Computed values

Compound & Space group & Case & Functional & Remark & Result \\
\hline
HfAl$_3$ & I4/mmm & freestanding 1.41-nm-thick (112)-oriented thin film, D022 structure, 6 atomic layers & PBEsol on rescaled r2SCAN geometries & - & DOS at E$_F$ 0.440 states/(eV atom) \\
Ru2Si & Pnma & free-standing 0.87 nm diameter [100] nanowire, 24 atoms per repeat, as Ru16Si8 & RPBE on rescaled r2SCAN geometries & partly reconstructed from the ideal cut & DOS at E$_F$ 0.659 states/(eV atom) \\
structurally amorphous Co$_{35}$Mo$_{65}$ & - & melt-quenched, begun with parallel moments & DFT (PBEsol) & a learned potential made the glass & density of states at the Fermi energy N(E$_F$) 1.1 states/(eV atom) \\
TiSi$_2$ & Fddd & randomly distributed Sb_Si substitutional defects, 11.9 per 100 lattice sites, or 18% of the Si sites & DFT (PBEsol) & - & DOS at E$_F$ 0.23 states/(eV atom) \\
WSi$_2$ & I4/mmm & freestanding 1.14-nm-thick (110)-oriented thin film, 5 atomic layers, with 5.6 Cl atoms/nm² adsorbed in an ordered layer on the top face & PBEsol + non-self-consistent spin-orbit coupling on rescaled r2SCAN geometries & - & density of states at the Fermi energy per conductor atom 0.547 states/(eV atom) \\
HfSi$_2$ & Cmcm & freestanding [001]-oriented nanowire, 1.3 nm in diameter,, 30 atoms per repeat, as Hf10Si20 & r2SCAN meta-GGA & - & DOS at E$_F$ 0.391 states/(eV atom) \\
Pt & Fm$\bar{3}$m & freestanding 0.68-nm-thick (111)-oriented thin film, 3 atomic layers, with 7.5 Cl atoms/nm² adsorbed in an ordered layer on the top face & r2SCAN on rescaled PBEsol geometries & - & density of states at the Fermi energy per conductor atom 1.52 states/(eV atom) \\
Os & P6$_3$/mmc & freestanding 0.65-nm-thick (0001)-oriented thin film, 3 atomic layers, with 7.7 Cl atoms/nm² adsorbed in an ordered layer on the top face & r2SCAN meta-GGA & - & density of states at the Fermi energy per conductor atom 0.613 states/(eV atom) \\
TiN & Fm-3m & randomly placed W atoms on Ti sites, 12.0 per 100 lattice sites, or 24% of the Ti sites & r2SCAN on PBEsol geometries & - & DOS at E$_F$ 0.37 states/(eV atom) \\
Mo & Im-3m & randomly placed In atoms on Mo sites, 3.0 per 100 lattice sites & DFT (PBEsol) & - & DOS at E$_F$ 0.57 states/(eV atom) \\
Cu & Fm$\bar{3}$m & randomly distributed Mo_Cu substitutional defects, 5.8 per 100 lattice sites, begun with parallel moments & LDA on PBEsol geometries & relaxed without spin & DOS at E$_F$ 0.42 states/(eV atom) \\
ZrN & Fm$\bar{3}$m & randomly distributed Ru_Zr substitutional defects, 2.9 per 100 lattice sites, or 6% of the Zr sites & DFT (PBEsol) & - & DOS at E$_F$ 0.33 states/(eV atom) \\
Al$_3$Pt$_2$ & P$\bar{3}$m1 & freestanding [10$\bar{1}$0]-oriented nanowire, 0.65 nm in diameter,, 15 atoms per repeat, as Al9Pt6 & PBEsol on rescaled r2SCAN geometries & partly reconstructed from the ideal cut & DOS at E$_F$ 0.514 states/(eV atom) \\
PtAl & P213 & free-standing 1.22 nm thick (100) film, 10 atomic layers, both faces Al/Pt-terminated and cut 0.92 Å above the next Al/Pt layer, with 4.2 N atoms/nm² adsorbed in an ordered layer on the top face & r2SCAN meta-GGA & the adsorbed layer is unstable against desorbing as molecules & density of states at the Fermi energy per conductor atom 0.197 states/(eV atom) \\
structurally amorphous Ni$_3$Al & - & melt-quenched, begun with parallel moments & r2SCAN on PBEsol geometries & this functional tends to overestimate metals' moments; a learned potential made the glass & density of states at the Fermi energy N(E$_F$) 0.85 states/(eV atom); energy above the Pm-3m crystal 0.198 eV/atom \\
CoSi$_2$ & Fm$\bar{3}$m & random distribution of interstitial carbon, 2.9 per 100 lattice sites, begun on the site that a learned potential chose & DFT (PBEsol) & the interstitials may not be on their most stable site; not fully relaxed & DOS at E$_F$ 0.26 states/(eV atom) \\